DFT results

At the r2SCAN level, Sc₄RuSb (P2₁/m, no. 11) shows a field gradient Vzz (Ru) of -4.86 ×10²¹ V/m², a field gradient's asymmetry (Ru) of 0.74, a quadrupole coupling size (Ru) of 54.1 MHz, a highest NQR line (Ru) of 14.9 MHz, a field gradient Vzz (Sb) of 12.8 ×10²¹ V/m² and a field gradient's asymmetry (Sb) of 0.42.